Simulation summary

amorphous WO3 with 4.1 OH per nm² (a model of tungsten's native oxide) versus amorphous SiO2 with 4.1 OH per nm², initial uptake of HfCl4 with no inhibitor, precursor at 10 Pa by transition-state theory on HSE06-D3(BJ)//r²SCAN+rVV10 (no better than guessing on published processes) (remark: r2SCAN+rVV10 missed its lab check on sticking probabilities; first steps on ideal surfaces, not a film's selectivity; one patch of a glass that a learned potential made; the slab has a lower form; this approach missed its lab check on selectivity) => log10 of the uptake rate on oxidised W over that on SiO2 (150 °C) 0.0, log10 of the uptake rate on oxidised W over that on SiO2 (250 °C) 0.0, log10 of the uptake rate on oxidised W over that on SiO2 (350 °C) 0.0